Calculated properties

## HoCd (Pm-3m), (111) surface, ending in half a plane of Cd over Ho
r2SCAN results
surface energy: 1.23 J/m²

## (110)-oriented cubic TaH₂ surface (Fm3̄m, cubic), a half layer of TaH₂ termination above TaH₂
r2SCAN results
surface energy: 1.45 J/m²

## (101)-oriented tetragonal TiAu₄ surface (I4/m, tetragonal), a half layer of Ti termination above Au
r2SCAN results
surface energy: 1.49 J/m²

## (112)-oriented CuAu-I ordered InGaAs₂ surface (P4̄m2, tetragonal), As termination above InGa
r2SCAN+rVV10 results
surface energy: 0.74 J/m²

## (001)-oriented monoclinic Bi₃AsSe₃ surface (P2₁/m, monoclinic), Se termination above BiAs
r2SCAN+rVV10 results
surface energy: 0.35 J/m²

## (001)-oriented monoclinic NaSrBO₃ surface (P2₁/c, monoclinic), Na termination above O
r2SCAN results
surface energy: 0.70 J/m²

## SrBi2O6 (P63/mcm), (10-12) surface, ending in O over O and Bi
r2SCAN results
surface energy: 0.78 J/m²

## Sc6Pd5Ge (Immm), (001) surface, ending in Sc2Pd2 over Sc2PdGe
r2SCAN results
surface energy: 1.25 J/m²

## PrOsPO (P4/nmm), (100) surface, ending in PrOsPO over PrOsPO
r2SCAN results
surface energy: 1.68 J/m²

## purple plague (AuAl₂) (Fm3̄m, cubic), (111) facet, Al termination above Au
r2SCAN results
surface energy: 1.21 J/m²

## (001)-oriented monoclinic HgSn₃SbP surface (P2₁/m, monoclinic), Sb termination above 2 Sn
r2SCAN+rVV10 results
surface energy: 0.37 J/m²

## Mg3Cu2Zn2P4 (P-3m1), (10-11) surface, ending in Mg over Cu, P and P
r2SCAN results
surface energy: 0.97 J/m²

## (010)-oriented monoclinic MnFeSi₂O₆ surface (C2/c, monoclinic), a half layer of Fe termination above 2 O
r2SCAN+U results
surface energy: 0.88 J/m²

## (102)-oriented chalcopyrite AgGaS₂ surface (I4̄2d, tetragonal), S termination above Ag₂Ga₂S₂
r2SCAN results
surface energy: 0.50 J/m²

## (011)-oriented triclinic CaAg₂F₆ surface (P1̄, triclinic), F termination above 2 F
r2SCAN+rVV10 results
surface energy: 0.37 J/m²

## (100)-oriented tetragonal Th₃Si₂ surface (P4/mbm, tetragonal), a half layer of Th termination above Si
r2SCAN results
surface energy: 1.47 J/m²

## Sr2Ga2S5 (Pbca), (001) surface, ending in Sr over S
r2SCAN results
surface energy: 0.63 J/m²

## (001)-oriented tetragonal In₂SnSe surface (I4̄2d, tetragonal), a half layer of In termination above SnSe
r2SCAN+rVV10 results
surface energy: 0.59 J/m²

## (101)-oriented tetragonal Ba₃Nb₅O₁₅ surface (P4/mbm, tetragonal), O (out of NbO₂) termination above Nb (out of NbO₂), 2 O (out of NbO₂), BaO₂, NbO (out of NbO₂), BaNbO₃ and NbO₂
r2SCAN results
surface energy: 1.03 J/m²

## (101̄1)-oriented hexagonal Y₂PTe surface (P6₃/mmc, hexagonal), a half layer of P termination above Te
r2SCAN+rVV10 results
surface energy: 1.23 J/m²

## In3SbTe2 (Immm), (010) surface, ending in In3SbTe2 over In3SbTe2
r2SCAN+rVV10 results
surface energy: 0.43 J/m²

## (110)-oriented orthorhombic Zr₅Ga surface (Cmmm, orthorhombic), a half layer of Zr termination above Zr and Zr
r2SCAN results
surface energy: 1.85 J/m²

## (112̄0)-oriented rhombohedral KAsF₆ surface (R3̄, rhombohedral), F termination above F and F
r2SCAN results
surface energy: 0.12 J/m²

## NiCu (R-3m), (0001) surface, ending in Cu over Ni
r2SCAN results
surface energy: 1.60 J/m²

## (101)-oriented tetragonal Ti₂Pt₂GaSb surface (I4̄2d, tetragonal), a half layer of Pt termination above TiSb, Pt and TiGa
r2SCAN results
surface energy: 1.83 J/m²

## malayaite (CaSnSiO₅), (112̄) facet, O termination above O and O
r2SCAN results
surface energy: 1.49 J/m²

## Ca2AlTaO6 (P21/c), (10-1) surface, ending in half a plane of O over half a plane of O, O, Ca2AlTa, O and 2 O
r2SCAN results
surface energy: 1.59 J/m²

## Sc5Te2 (Cmcm), (110) surface, ending in Sc over Sc, Te, Sc and Sc
r2SCAN results
surface energy: 0.90 J/m²

## (010)-oriented orthorhombic SrFe₃(PO₄)₃ surface (Imma, orthorhombic), a half layer of O termination above a half layer of SrPO₂, a half layer of O and FeO₂
r2SCAN+U results
surface energy: 0.65 J/m²

## (110)-oriented cubic Zr₃TiN₄ surface (Pm3̄m, cubic), a half layer of Zr₂N₂ termination above ZrTiN₂
r2SCAN results
surface energy: 2.13 J/m²

## (100)-oriented cubic SnP surface, SnP termination above SnP
r2SCAN results
surface energy: 0.47 J/m²

## (0001)-oriented 2H-AgNiO₂ surface (P6₃/mmc, hexagonal), a half layer of Ag termination above O
r2SCAN results
surface energy: 1.57 J/m²